First-principles data

Crystal	Symmetry	Case	Theory	Remark	Result
diamond (carbon)	-	V_{C}–N_{C} complex, N↑ − N↓ equivalent to 0 μB at q = +1 and 1 μB at q = 0	HSE06	may be a broken-symmetry spin state	configuration-coordinate difference ΔQ between the q = +1 and q = 0 equilibrium geometries 0.39 amu^½ Å; maximum atomic displacement between charge states +1 and 0 0.04 angstrom
α-quartz SiO2	P3221	B on Si's site next to P on Si's site, net spin 0 μB at charge 0 and 1 μB at charge -1, in a metastable form at charge 0	r²SCAN	one charge is never the lowest (negative U)	configuration-coordinate difference ΔQ between the q = 0 and q = -1 equilibrium geometries 4.46 amu^½ Å; maximum atomic displacement between charge states 0 and -1 0.56 angstrom
monoclinic HfO2	P21/c	interstitial Ni, net spin 1 μB at charge +3 and 0 μB at charge +2	HSE06	-	configuration-coordinate difference ΔQ between the q = +3 and q = +2 equilibrium geometries 2.44 amu^½ Å; maximum atomic displacement between charge states +3 and +2 0.21 angstrom
zinc-blende GaP	F-43m	Sn on P's site, net spin 2 μB at charge +1 and 1 μB at charge 0	DD-r2SCAN	the spin is unsure	configuration-coordinate difference ΔQ between the q = +1 and q = 0 equilibrium geometries 1.87 amu^½ Å; maximum atomic displacement between charge states +1 and 0 0.10 angstrom
zincblende SiGe	-	V_{Ge}–P_{Ge} complex, atomically ordered alloy, net magnetization 0 μB/cell (q = +1), 1 μB/cell (q = 0), metastable structure at q = 0	HISS	the same atoms are lower as another defect	configuration-coordinate difference ΔQ between the q = +1 and q = 0 equilibrium geometries 4.07 amu^½ Å; maximum atomic displacement between charge states +1 and 0 0.31 angstrom